First-principles data

compound & symmetry & method & calculated band gap [eV] \\
\hline
Ti$_4$TaC$_4$ & I4/m & r2SCAN & 0.00 \\